Calculated properties

AgBiOTe (P4/nmm) by DFT-r2SCAN → oxygen 2p occupation number per atom 4.9, occupied O 2p band centre relative to the VBM -4.46 eV, tellurium 5s occupation number per atom 1.8, occupied Te 5s band centre relative to the VBM -11.19 eV, tellurium 5p occupation number per atom 4.7, occupied Te 5p band centre relative to the VBM -2.52 eV
Pr2Ta2O7Cl2 (C2/m) by DFT-r2SCAN → Vzz(Ta) 16.5 ×10²¹ V/m², asymmetry parameter η of the Ta EFG tensor 0.23, magnitude of the Ta quadrupole coupling constant 1264 MHz, highest-frequency Ta NQR line 269 MHz, Vzz(Cl) 3.31 ×10²¹ V/m², asymmetry parameter η of the Cl EFG tensor 0.77
ScTeSe (Cmcm, No. 63) by r2SCAN+rVV10 → G 13.8 GPa, Young's modulus 37.9 GPa, Poisson coefficient 0.37, D_calc 5.26 g cm⁻³, bulk modulus 48.5 GPa, universal anisotropy factor AU 48
beta-copper tetraborate by DFT-r2SCAN → magnetic moment 0.00 μB per atom